DFT results

crystal & space group & case & method & remark & result \\
\hline
ScTaP2 & P-6m2 & P-6m2 order with 5% unlike pairs & PET-MAD-S 1.6 (machine-learned potential) & - & volume 17.5 Å³/atom \\
ordered Si$_{0.25}$Ge$_{0.75}$C & P$\bar{4}$3m & under biaxial strain of +3% in the (111) plane & MACE-MPA-0 (machine-learned potential) & - & volume 12.5 Å³/atom \\
Ti$_{2}$NbN$_{3}$ & C2/m & - & MACE-MPA-0 (machine-learned potential) & - & bulk modulus 267 GPa \\
ordered BaZr$_{0.5}$Ti$_{0.5}$O$_{3}$ & P4mm & - & DFT (r2SCAN) & doubtful: it includes the strain energy of another functional's geometry & energy relative to the Fm-3m structure -1.04 meV/atom \\
CoCrS$_{2}$I$_{2}$ & - & freestanding sheet & PET-OMat-S (machine-learned potential) & - & formation energy -0.46 eV/atom \\
Cs$_{2}$SrSnCl$_{6}$ & P4/mmm & - & DFT (PBEsol) & - & mean electron effective mass 0.26 m_e \\
AgBP$_{2}$S$_{6}$ & - & freestanding sheet, -0.75% equibiaxial in-plane strain & PBEsol+D3 & doubtful: it relaxed to a cell whose proportions differ from the given one's by over 8% & ionization energy 5.34 eV \\
Ti$_{3}$Pt$_{3}$GeSi$_{2}$ & P$\bar{6}$ & +3.38% shear, axes [1$\bar{1}$00] and [0001] & MACE-MPA-0+D3(BJ) (machine-learned potential) & - & energy relative to the unstrained cell 5.863 meV/atom; shear stress 3.785 GPa \\